Simulation summary

Compound & Case & Theory & Remark & Result \\
\hline
(2×1)-reconstructed Si(100) surface with each dimer atom capped by one H & F atom (bonded to Si of the surface; one of 3 alike) of reacted ClF3 (split into Cl (on Si) and 3 × F (on Si)), coverage 0.85 per nm² & r2SCAN+rVV10 & other products may be lower & bond length between adsorbate F and surface Si 1.60 angstrom; height z (z = 0 at the top heavy atom of the adsorbate-free surface) 0.6 angstrom \\
F-terminated α-cristobalite SiO$_2$(101) (4.9 F/nm²) & surface F atom (bonded to Si; 0.5 Å below the surface's top heavy atom; one of 4 alike) & r2SCAN+rVV10 & - & interatomic distance between bonded F and Si atoms 1.57 angstrom \\
(0001)-oriented 4H-SiC with a single OH attached to every outermost silicon atom & F atom (bonded to Si of the surface; accepting an H bond from O) of reacted F2 (split into F (on Si) and HF (with H from the slab, with no bond to the surface)), coverage 1.02 per nm² & r2SCAN+rVV10 & an idealized termination; other products may be lower & bond length between adsorbate F and surface Si 1.60 angstrom; H···acceptor distance of the hydrogen bond accepted from O 1.84 angstrom; height z (z = 0 at the top heavy atom of the adsorbate-free surface) 0.1 angstrom \\